Crystal	Space group	Theory	Energy of formation [eV/atom]
tetragonal Rh3Ru3Na2P5	I-4m2, No. 119	r2SCAN+rVV10	-0.7